compound; symmetry; method; result
La₂MgNi₂; Immm; DFT (r2SCAN); "ρ × λ (worst axis) 20.9 ×10⁻¹⁶ Ω m²; spin polarization of the current 18 %"
BaErFe4O7; C2; DFT (r2SCAN); Curie–Weiss temperature excluding 4f moments -138 K
Rh2SnP; P21/c; DFT (r2SCAN); total DOS at the Fermi energy calculated with SOC 0.19 per eV per atom
Ca₄Zn₂In; R3̄m; DFT (r2SCAN); "interband imaginary permittivity ε″ at 3 eV 5.7; interband imaginary permittivity ε″ at 5 eV 4.1"